DFT results

GeSn9 (space group R3m) (+1.5% biaxial strain in the (0001) plane) was studied in DFT (PBEsol), where its cell volume per atom equals 34.4 Å^3/atom.